Formula & Space group & Functional & ν (Hill average) & Polycrystalline longitudinal elastic wave velocity vl [km/s] & Isotropic aggregate VS [km/s] & Elastic Debye temperature θD [K] \\
\hline
Mo3Pb & Pm-3n, no. 223 & r²SCAN & 0.316 & 5.332 & 2.763 & 357.1 \\